{"formula": "(031)-oriented Cu₂AlS₃ surface", "sg": "Imm2", "case": "half a layer of S termination above Cu₂Al", "xc": "DFT (r2SCAN)", "work function [eV]": 5.10}
{"formula": "(110)-oriented cubic double perovskite Sr₂CrReO₆ surface", "case": "half a layer of O termination above Sr₂CrReO₂", "xc": "DFT (r2SCAN)", "work function [eV]": 3.86}
{"formula": "(100)-oriented Pb₂Se₅ surface", "sg": "P1", "case": "2 Se termination above Se", "xc": "r²SCAN+rVV10", "work function [eV]": 5.47}
{"formula": "(100)-oriented Ag₄OF₂ surface", "sg": "C2/m", "case": "half a layer of F termination above 2 Ag", "xc": "DFT (r2SCAN)", "work function [eV]": 7.04}
{"formula": "(011)-oriented LiEu₂IrO₆ surface", "sg": "P2₁/c", "case": "O termination above Eu", "xc": "DFT (r2SCAN)", "work function [eV]": 4.55}
{"formula": "Zr5Pb3S", "sg": "P63/mcm", "case": "(10-10) surface, ending in Pb over Zr", "xc": "DFT (r2SCAN)", "work function [eV]": 4.26}
{"formula": "(101̄0)-oriented Co₂Al₅ surface", "sg": "P6₃/mmc", "case": "Al termination above 2 Co", "xc": "DFT (r2SCAN)", "work function [eV]": 4.35}
{"formula": "Ce5C6Br3", "sg": "C2/m", "case": "(001) surface, ending in Br over Br and Ce", "xc": "DFT (r2SCAN)", "work function [eV]": 3.94}